Simulation summary

1. c(4×4)β reconstruction of clean GaAs(001), reaction AsH2C(CH3)3(g) → AsHC(CH3)3* + H* (dissociative adsorption) at the two atoms of one dimer (bare As and bare As), mid-block dimer, 1.28 nm² periodic cell: rev-vdW-DF2//r2SCAN+rVV10 (remark: r2SCAN+rVV10 missed its lab check on barriers; other bonds change too) reverse activation energy 0.66 eV
2. bare CoSi2(111), ending in a Si-Co-Si trilayer, ordered monolayer of the amine C8H19N (R-NH2 → RNH2*, R = octyl), 5.47 molecules per nm², 2 per cell: optB88-vdW on rev-vdW-DF2 geometries (remark: not checked against measurements; noisy by about 0.05 eV) bare-substrate work function 5.31 eV
3. the reaction Ni(tmeda)Cl2(g) + 1/2 Si2H6(g) → Ni(s) + tmeda(g) + SiCl2(g) + 3/2 H2(g), tmeda: tetramethylethylenediamine: CCSD(T) with measured sublimation enthalpies ΔH(298 K) of reaction 1.38 eV
4. monoclinic ZrO2 in P21/c, Hf on Zr's site next to Ti on Zr's site, charge -1, spin 1/2, about C1 symmetry, nucleus: Ti with 7 O at 2.03 to 2.34 Å, part of the defect and with the most spin: PBEsol on HSE06 geometries integrated spin magnetization in the atom's Voronoi volume 0.788 electrons
5. reaction CH3* → CH2* + H* on Si-terminated TaSi2(10-12) precovered with 7.9 CH3 per nm², surface cell area 1.53 nm²: rev-vdW-DF2 (remark: this method missed its lab check on clean surfaces' barriers; the layer has a lower arrangement that the search missed; the surface itself rearranges; the layer rearranges into a higher form than its reference, and a lower one may exist) ΔE_a,app (covered − clean), with gas-phase reference states 0.70 eV
6. amorphous In-Zn-O with In:Zn = 1:3, Zn atom (neighbours O at 1.96, 1.99 and 2.04 Å; nearest metal Zn at 2.79 Å; 5.29 Å from the defect) with the most spin in its sphere at an O vacancy holding one H (charge 0; as H on metal; the missing O was bonded to 4 Zn; nearest metals Zn at 1.9 Å, Zn at 2.1 Å, Zn at 2.1 Å, Zn at 2.7 Å and Zn at 3.3 Å): HSE06 on r2SCAN geometries (remark: not checked against measurements; a learned potential made the glass; the structure isn't a minimum in HSE06; it may ionize in a larger cell; the isotropic part lacks core polarization; this form is never the stable one in HSE06) a_iso(⁶⁷Zn) 433 MHz, smallest-magnitude principal component of the zinc-67 hyperfine interaction 422 MHz, zinc-67 principal hyperfine parameter A of intermediate magnitude 423 MHz, ⁶⁷Zn hyperfine coupling A_zz (largest-magnitude principal value) 454 MHz
7. the reaction Ru(cymene)(chd)* → Ru(cyclo[CH2CHCHCHCHCH])(cymene)* + H* on Ru(0001) precovered with 5.7 CO per nm², 1.59 nm² cell, chd: 1,3-cyclohexadiene, cymene: p-cymene: RPBE//rev-vdW-DF2 ΔE_a,app (covered − clean), with gas-phase reference states 0.93 eV
8. an O vacancy near the interface of nitrided SiO2 on 4H-SiC(11-20), 2.6 Å into the amorphous SiO2 from interface 1, at a site bonded to 2 Si: DFT-HSE06 (remark: one site in one model; one charge is only metastable; its rebonding leaves an atom further out short of a bond; not converged with the cell's size; this method missed its lab check; includes rebonding) total mass-weighted displacement, +2/0 18.5 amu^½ Å
9. W adatom on bare TaC(100): transition-state theory on rev-vdW-DF2 with r2SCAN+rVV10's prefactor (remark: the same calculation in r2SCAN+rVV10 missed its lab check on barriers) hopping rate per path in the easiest direction at 25 °C 4.7e+07 s⁻¹, hopping rate per path in the easiest direction at 100 °C 4.9e+08 s⁻¹, hopping rate per path in the easiest direction at 250 °C 7e+09 s⁻¹, hopping rate per path in the easiest direction at 400 °C 3.1e+10 s⁻¹
10. amorphous InGaZnO4 (cooled at 3 K/ps), O atom (bonded to 3 In and 1 Zn; 3.86 Å from the defect) at interstitial H (charge +1; as a hydroxyl; nearest metals Ga at 2.4 Å, Zn at 2.5 Å, In at 2.6 Å, In at 3.1 Å and Zn at 3.1 Å): HSE06 on r2SCAN geometries (remark: such values missed their lab check; a learned potential made the glass) oxygen-17 quadrupolar coupling C_Q 1.81 MHz
11. polar orthorhombic (Pca21) ZrO2 with Si on 3.12% of the cation sites and Sn on 3.12% of the cation sites, zero external stress, random alloy modelled by one Zr30SiSnO64 SQS: r2SCAN+rVV10 (remark: not checked against measurements) lattice parameter a 5.293 Å, b lattice parameter 5.048 Å, c-axis lattice constant 5.071 Å
12. reaction N2H4* → 2 NH2* on Mo(110) precovered with 2.3 (EtCp) per nm², surface cell area 1.75 nm²: rev-vdW-DF2 (remark: this method missed its lab check on clean surfaces' barriers; any barrier to entering the layer is left out) apparent activation energy relative to the gas-phase reactant -0.69 eV
13. zinc-blende SiGe in F-43m, Ag on Si's site, an ordered alloy, charge -1, spin 1, about C3v symmetry, nucleus: Si with 4 Ge at 2.39 to 2.41 Å, 3.9 Å from the atom with the most spin, mean of 6 alike: r2SCAN on HSE06 geometries (remark: the ground state is unsure) integrated spin magnetization in the atom's Voronoi volume 0.038 electrons
14. atomic hydrogen on η2-CuAl(001) with Al/Cu termination, b < c < a axis convention, surface cell area 1.23 nm²: r2SCAN+rVV10//rev-vdW-DF2 (remark: not checked against measurements; the surface itself rearranges; at best metastable in rev-vdW-DF2; may be far too high, as forms that rebuild the surface were set aside) mean reaction energy per adsorbate for forming the adlayer from H2(g), at 23.5 nm⁻² 0.07 eV
15. amorphous In-Ga-O with In:Ga = 1:5, In atom (neighbours O at 2.11, 2.11, 2.13, 2.19, 2.21 and 2.46 Å; nearest metal Ga at 2.94 Å), defect-free quenched configuration #6: r2SCAN ΔSCF (remark: not checked against measurements; a learned potential made the glass) In 3d BE shift vs. mean In BE of the defect-free film -0.03 eV
16. gaseous AlH2(PH3), name: dihydrido(phosphine)aluminium: binary-encounter-Bethe (BEB) theory on Hartree-Fock orbitals with an ωB97M-V threshold (remark: this method missed its lab check) peak value of the total electron ionisation cross-section Q_ion 9.52 Å²
17. the aqueous cleavage of the Si-N bond of SiF3-NHSi(CH3)3 (a cluster model of SiCN) by F⁻, 3 further explicit waters, etchant at 1 mol/L, an alternative to the lowest path found, associative path: ωB97M-V/SMD//B3LYP-D4 (remark: this method missed its lab check; ωB97M-V's Si-N barriers are far below those from measured etch rates) activation free energy at 25 °C (largest rise from the reactants or any earlier minimum) 56.9 kJ mol⁻¹
18. beta-Ga2O3, Hf-vacancy pair (Hf_Ga–V_Ga), on Ga bonded to 4 O at 1.84 Å on average and Ga bonded to 4 O at 1.84 Å on average, magnetization 2 μB per cell at charge 0 and 1 μB per cell at charge -1: DD-r2SCAN + one-dimensional multiphonon theory with HSE06 coupling (remark: it has rearranged away from the named sites; one charge is never the lowest (negative U); the host also self-traps holes; from an extrapolated curve; other routes probably dominate; such values missed their lab check badly, and real capture can be far faster) direct NMP hole capture cross section, 300 K, charge state -1 9.8e-18 cm²
19. quartz (SiO2) in P3221, Mg-Sn pair (Mg_Si–Sn_Si), charge -1, spin 1/2, about C1 symmetry, nucleus: O with 1 Sn at 1.93 Å and 1 Mg at 2.01 Å, with the most spin: PBEsol on HSE06 geometries (remark: HSE06, which gave the structure, may spread the hole too far) ¹⁷O hyperfine coupling (A_xx + A_yy + A_zz)/3 -33.6 MHz, ¹⁷O anisotropic hfi parameter (A∥ − a)/2 -80.0 MHz, e²qQ/h for ¹⁷O 8.88 MHz, integrated spin magnetization in the atom's Voronoi volume 0.543 electrons
20. SF6 adsorbed on aminated monoclinic HfO2(001), with 3.8 bridging NH2 and 3.8 bridging OH per nm², intact molecule, surface coverage 0.95 nm^-2: ωB97M-V//r2SCAN+rVV10 (remark: not checked against measurements; the surface is metastable, as it has a lower form) adsorption energy (negative if bound) -0.35 eV
21. tetragonal rutile SnO2, F-In pair (F_O–In_Sn), charge +1, spin 1/2, about Cs symmetry, nucleus: Sn with 5 O at 2.00 to 2.06 Å and 1 F at 2.17 Å, 3.91 Å from the atom with the most spin: DD-PBE0 on HSE06 geometries integrated spin magnetization in the atom's Voronoi volume 0.000 electrons
22. amorphous In-Zn-O with In:Zn = 1:2, O atom (bonded to 2 In and 2 Zn at 1.92 to 2.58 Å), defect-free quenched configuration #4: r2SCAN with semicore states (remark: such values missed their lab check; a learned potential made the glass) oxygen-17 quadrupolar coupling C_Q 3.13 MHz
23. amorphous Ga-Zn-O with Ga:Zn = 1:1, O atom (bonded to 2 Ga and 2 Zn; 3.73 Å from the defect) at interstitial H (charge +1; as a hydroxyl; nearest metals Ga at 2.4 Å, Zn at 2.6 Å, Ga at 3.2 Å, Zn at 3.4 Å and Zn at 3.6 Å): HSE06 on r2SCAN geometries (remark: such values missed their lab check; a learned potential made the glass; includes a lasting rearrangement of the glass) oxygen-17 quadrupolar coupling C_Q 3.22 MHz
24. amorphous InGaZnO_x (In/Ga/Zn molar ratio 1/4/1), O atom (of a hydroxyl; neighbours Ga at 1.91 Å (which has 5 O), Ga at 1.95 Å (5 O); H at 0.980 Å; 0.98 Å from the defect) at interstitial H (charge -1; as a hydroxyl; nearest metals Ga at 2.4 Å, Ga at 2.6 Å, Zn at 2.7 Å, Ga at 2.8 Å and In at 3.0 Å): HSE06 on r2SCAN geometries (remark: such values missed their lab check; a learned potential made the glass; it may ionize in a larger cell; metals trap two of the electrons, and in HSE06 such forms are almost never as stable as charge +1) oxygen-17 quadrupolar coupling C_Q 7.54 MHz, asymmetry η_Q of the quadrupole coupling tensor 0.56
25. reactant complex of the gas-phase abstraction Sc(Me-amd)Cp2 + OH → Sc(CH3NC(CH3)NCH2)Cp2 + H2O, doublet; Me-amd: N,N'-dimethylacetamidinate: PW6B95-D3(BJ)//ωB97X-D3(BJ) (remark: not checked against measurements) 298 K enthalpy referenced to the isolated reactants -132.6 kJ mol⁻¹
26. non-crystalline Al2O3 on the (-201) plane of beta-phase Ga2O3, O atom (bonded to 1 H at 0.99 Å and 2 Al at 1.79 to 1.83 Å; bonded to the added H; 3.7 Å into the amorphous Al2O3 from the interface) at interstitial H (charge +1; 4.5 Å into the amorphous Al2O3 from the interface) in a stack: r2SCAN ΔSCF on HSE06 geometries (remark: atoms' shifts narrowly missed their lab check; one small model of the interface; the glass has partly ordered; includes a wider rearrangement of the stack) O 1s core-level shift (CLS) referenced to the same atom in the defect-free cell 1.42 eV
27. interstitial hydrogen in amorphous indium titanium oxide (In:Ti = 5:1), number of atoms: 155, sample index: 3: DFT-r2SCAN (remark: a learned potential made the glass; not checked against measurements) average site energy over all O sites, referenced to the lowest-energy configuration found, q = +1 0.82 eV, site-to-site energy standard deviation over all O sites, charge +1 0.34 eV
28. reaction chd* → cyclo[CH2CHCHCHCHCH]* + H* on Ir(111) precovered with 1.9 (Cp) per nm², 1.61 nm² cell, chd: 1,3-cyclohexadiene: optB88-vdW//rev-vdW-DF2 (remark: the same calculation in rev-vdW-DF2 missed its lab check on clean surfaces' barriers; the layer has a lower arrangement that the search missed) reaction barrier measured from the adsorbed reactant 0.71 eV
29. WC in P-6m2, interstitial Ar, another low site, Ar takes a site of C and pushes that atom out, Ar next to 6 W and 3 C, host C displaced off the lattice sites, 0.43 Å from the nearest ideal C site: r2SCAN+rVV10 on rescaled r2SCAN geometries (remark: not checked against measurements; the small cell strains the interstitial, raising its energy) E − E_ref (no ZPE, ref. = most stable site in r2SCAN, with Ar adjacent to 6 W + 9 C and host C moved off-lattice) -0.02 eV
30. amorphous InGaZnO_x (In/Ga/Zn molar ratio 3/2/1), O atom (bonded to 2 In and 1 Ga; 3.08 Å from the defect) at an O vacancy holding one H (charge -1; as H on metal; the missing O was bonded to 4 In; nearest metals In at 1.9 Å, In at 2.1 Å, In at 2.4 Å, In at 2.9 Å and Ga at 3.5 Å): DFT-r2SCAN (remark: such values missed their lab check; a learned potential made the glass; it may ionize in a larger cell; metals trap two of the electrons, and in HSE06 such forms are almost never as stable as charge +1) oxygen-17 quadrupolar coupling C_Q 4.98 MHz, asymmetry η_Q of the quadrupole coupling tensor 0.30
31. Si-Si bond oxidation by H2O2 in water (silicon cluster model SiH2(SiH3)-SiH3), 1 M etchant, +6 explicit H2O, multi-step oxidation: ωB97M-V/SMD//B3LYP-D4 (remark: this method missed its lab check) activation free energy at 25 °C (largest rise from the reactants or any earlier minimum) 123.3 kJ mol⁻¹, log10 of the reaction rate per bond in 1/s from the Eyring equation at 25 °C with 1 M etchant -8.8, log10 of the dilute-limit bimolecular TST rate constant per bond in M⁻¹ s⁻¹ at 25 °C -8.8
32. amorphous hydrogenated silicon with 10 at.% hydrogen content (simulated as H12Si108), reaction Si-H + NH3 → Si-NH2 + H2 of one molecule with one Si-H bond, at one representative 1.5 Å bond, attacked Si with bond lengths Si–H 1.50 Å and Si–Si 2.33, 2.35 and 2.48 Å, leaving H bonded to 1 Si: r2SCAN+rVV10 (remark: this method missed its lab check on reaction energies; a learned potential made the glass; some cells of the glass have a lower form) reaction free energy ΔG (T = 25 °C, p = 1 bar for each gas, byproduct desorbed into the gas) -0.10 eV, reaction free energy ΔG (T = 400 °C, p = 1 bar for each gas, byproduct desorbed into the gas) 0.00 eV, reaction free energy ΔG (T = 900 °C, p = 1 bar for each gas, byproduct desorbed into the gas) 0.09 eV